Q: What does AM05 give for Pd2NiSn (space group Fm-3m) (on the lattice of Pd2AgSn)?
A: The DOS near E<sub>F</sub> (about ±0.2 eV) is 0.732 states/eV per atom, the average v<sub>F</sub> is 4.843 10⁵ m/s and the largest local spin magnetic moment μ<sub>spin</sub> is 0.000 μB.

Q: What does MACE-MPA-0 (machine-learned potential) give for V<sub>4</sub>Fe<sub>5</sub>CoAl<sub>2</sub> (space group I4/mmm, tetragonal)?
A: The heat of formation is -0.25 eV atom⁻¹.